First-principles data

* orthorhombic Hf3Ti3MoW2Cu3 (Imm2, orthorhombic): AM05 (remark: doubtful: it includes the strain energy of another functional's geometry) energy of mixing from HfTiMoCu and HfTiWCu in the F-43m structure -1.02 meV/atom